DFT results

1. bilayer of MoSiGeN4 (N-Si-N-Mo-N-Ge-N from the bottom) on WSi2N4 midway between AbBcBbA BcCaCcB and AbBcBbA CaAbAaC stacking, sites lettered from the bottom, anions in capitals, strained to a common lattice: r2SCAN+rVV10 (remark: not checked against measurements) relative energy with respect to AbBcBbA BcCaCcB stacking 13.46 meV per unit cell, vertical separation between the closest atomic planes of neighboring layers 3.072 Å, dipole potential step (upper vacuum relative to lower vacuum) -579.7 mV